| Crystal | Space group | System | measured | Functional | Remark | Result |
|---|---|---|---|---|---|---|
| ordered In₀.₈Ga₀.₂P₀.₈As₀.₂ | Imm2 | - | - | HSE06 | - | theoretical E_g^dir 1.054 eV |
| ordered Ta₀.₅Nb₀.₅N | Cm | uniaxial strain ∥ [001]: +2.4%, transverse dimensions constant | - | PBEsol | - | mean density of states in a window of roughly ±0.4 eV centred on E_F 0.137 states/eV per atom; strain-induced change in total energy 10.61 meV per atom; uniaxial stress (tension positive) 12.26 GPa |
| Sn3S4Se2 | - | sheet | - | PBEsol | - | theoretical E_g^dir 0.945 eV |
| tetragonal TiPbO₃ | - | under biaxial strain of +2% in the (110) plane | unstrained TiPbO3 (perovskite, P4mm): static permittivity = 200 (approximate value) | PBEsol | - | ε(0) 65.7 |
| PbPd₂Y₂ | P4/mbm | same cell size and shape as Lu₂Pd₂Pb | - | PBEsol | - | average nearest-neighbor distance 2.818 angstrom; average of the 6 shortest interatomic distances from the Y site 2.884 angstrom |
| WSnS₃Se | Ima2 | - | - | HSEsol | - | theoretical energy gap 0.00 eV |
| MnFe | P4/mmm | - | - | PBE | doubtful | ρλ perpendicular to the c-axis 4.376 10⁻¹⁶ Ω m²; ρλ along the c-axis 4.741 10⁻¹⁶ Ω m² |
| GeNBr | - | sheet, on the lattice of TiNBr | - | PBE | - | ionisation energy 6.66 eV |
| BiSbS₃ | - | sheet | - | WC | doubtful | conduction band minimum below the vacuum level 5.27 eV |
| rock-salt BiSc | - | - | - | LDA | - | mean density of states in a window of roughly ±0.2 eV centred on E_F 0.205 states/eV per atom; average band velocity magnitude at E_F 5.914 10⁵ m/s |
| NbMoPt6 | P-6m2 | -2% uniaxial strain along [0001] | - | optB88-vdW | - | mean density of states in a window of roughly ±0.2 eV centred on E_F 0.653 states/eV per atom; strain-induced change in total energy 6.573 meV per atom; uniaxial stress (tension positive) -6.467 GPa |
| ordered W₀.₅Mo₀.₅Se₀.₅S₀.₅Te | P3m1 | under biaxial strain of +4.5% in the (0001) plane | - | r2SCAN+rVV10 | - | theoretical energy gap 0.00 eV |
| KH₂PO₃Te | Cm | uniaxial strain ∥ [010]: +2.4%, transverse dimensions constant | - | r2SCAN | - | strain-induced change in total energy 1.076 meV per atom; uniaxial stress (tension positive) 1.187 GPa |
| Cd₃SeTe₂ | P3m1 | - | - | Stillinger-Weber (force field) | - | bulk modulus K 46 GPa |
| SnTiPb₂O₆ | R3m | - | - | PBEsol+U | - | theoretical E_g^dir 2.561 eV |
| GaInSTe₂ | - | sheet | - | PBE | doubtful: it includes the strain energy of another functional's geometry | formation energy from the elements -0.20 eV per atom |